First-principles data

r2SCAN + spin-orbit coupling gives SrAu$_2$Ga$_2$ (P4/nmm) (geometry optimized at the r²SCAN level) a (ρ₀λ)_a, constant mean free path of 11.2 ×10⁻¹⁶ Ω m², a (ρ₀λ)_c, constant mean free path of 38.8 ×10⁻¹⁶ Ω m² and a product of bulk resistivity and electron mean free path ρ$_{0λ}$ (constant λ, conductivity averaged over directions) of 14.7 ×10⁻¹⁶ Ω m².
PBEsol predicts that Ca$_3$Hg$_2$ (P4/mbm) (geometry optimized at the r²SCAN level) has a (ρ₀λ)_a, constant mean free path of 18.1 ×10⁻¹⁶ Ω m², a (ρ₀λ)_c, constant mean free path of 15.0 ×10⁻¹⁶ Ω m² and a product of bulk resistivity and electron mean free path ρ$_{0λ}$ (constant λ, conductivity averaged over directions) of 16.9 ×10⁻¹⁶ Ω m².
LAK gives HfVP (Pnma) (at the r2SCAN equilibrium geometry, lattice constants ordered b < a < c) a (ρ₀λ)_a, constant mean free path of 21.3 ×10⁻¹⁶ Ω m², a (ρ₀λ)_b, constant mean free path of 27.8 ×10⁻¹⁶ Ω m², a (ρ₀λ)_c, constant mean free path of 21.4 ×10⁻¹⁶ Ω m² and a product of bulk resistivity and electron mean free path ρ$_{0λ}$ (constant λ, conductivity averaged over directions) of 23.1 ×10⁻¹⁶ Ω m².
r²SCAN predicts that C15 LuRh$_2$ (Fd$\bar{3}$m) (geometry optimized at the r²SCAN level) has a resistivity–mean free path product, constant-λ approximation of 15.2 ×10⁻¹⁶ Ω m².
LAK predicts that half-Heusler MgNiSb (F-43m) (r2SCAN structure) has a resistivity–mean free path product, constant-λ approximation of 10.5 ×10⁻¹⁶ Ω m².
PBEsol gives beta-MgPd3 (Pm-3m) (remark: not checked against measurements) a resistivity–mean free path product, constant-λ approximation of 7.56 ×10⁻¹⁶ Ω m².
LAK gives D022 vanadium trialuminide (I4/mmm) (Al3Ti-type structure) (remark: not checked against measurements) a (ρ₀λ)_a, constant mean free path of 121 ×10⁻¹⁶ Ω m², a (ρ₀λ)_c, constant mean free path of 65.3 ×10⁻¹⁶ Ω m² and a direction-averaged ρ₀λ product (constant mean free path approximation) of 94.1 ×10⁻¹⁶ Ω m².
LAK gives B2 ScPt (geometry optimized at the r²SCAN level) (remark: the lattice has imaginary phonons at 295 K in one or more functionals) a resistivity–mean free path product, constant-λ approximation of 7.47 ×10⁻¹⁶ Ω m².
LAK predicts that YOsB$_4$ (Pbam) (geometry optimized at the r²SCAN level, axis convention c < a < b) has a (ρ₀λ)_a, constant mean free path of 26.4 ×10⁻¹⁶ Ω m², a (ρ₀λ)_b, constant mean free path of 29.8 ×10⁻¹⁶ Ω m², a (ρ₀λ)_c, constant mean free path of 36.7 ×10⁻¹⁶ Ω m² and a product of bulk resistivity and electron mean free path ρ$_{0λ}$ (constant λ, conductivity averaged over directions) of 30.4 ×10⁻¹⁶ Ω m².
r²SCAN predicts that eta2-CuAl (C2/m) (remark: not checked against measurements) has a resistivity–mean free path product ρλ, xx component along a, constant-λ approximation of 14.8 ×10⁻¹⁶ Ω m², a ρλ product (constant mean free path), yy, along b of 11.0 ×10⁻¹⁶ Ω m², a (ρλ)_zz, constant mean free path of 12.0 ×10⁻¹⁶ Ω m², a resistivity–mean free path product ρλ, xz component, constant-λ approximation of 1.91 ×10⁻¹⁶ Ω m² and a direction-averaged ρ₀λ product (constant mean free path approximation) of 12.2 ×10⁻¹⁶ Ω m².
LAK predicts that Hf$_2$Al (I4/mcm) (geometry optimized at the r²SCAN level) has a (ρ₀λ)_a, constant mean free path of 19.5 ×10⁻¹⁶ Ω m², a (ρ₀λ)_c, constant mean free path of 8.64 ×10⁻¹⁶ Ω m² and a product of bulk resistivity and electron mean free path ρ$_{0λ}$ (constant λ, conductivity averaged over directions) of 13.8 ×10⁻¹⁶ Ω m².
HSE06 predicts that YRu2P2 (I4/mmm) (r2SCAN structure) has a (ρ₀λ)_a, constant mean free path of 21.9 ×10⁻¹⁶ Ω m², a (ρ₀λ)_c, constant mean free path of 11.9 ×10⁻¹⁶ Ω m² and a product of bulk resistivity and electron mean free path ρ$_{0λ}$ (constant λ, conductivity averaged over directions) of 17.1 ×10⁻¹⁶ Ω m².